Formula	System	Method	Remark	F binding energy relative to interstitial F 5.9 Å into a-In3GaZn2O8, positive if bound, E_F at the VBM of a-In3GaZn2O8 [eV]	Binding energy relative to interstitial F 5.9 Å into amorphous In3GaZn2O8, bound positive, midgap Fermi level of amorphous In3GaZn2O8 [eV]	Fluorine binding energy with respect to interstitial F 5.9 Å into amorphous In3GaZn2O8 (positive = bound), Fermi level at the conduction-band minimum of amorphous In3GaZn2O8 [eV]
O vacancy with added F near the amorphous Al2O3/amorphous In3GaZn2O8 interface	6.7 angstroms inside the In3GaZn2O8 (amorphous) from interface 2	HSE06	one site in one model; the defect moves or rebonds away from this site; a lower structure may be missing; not checked against measurements	-0.32	-0.32	-0.32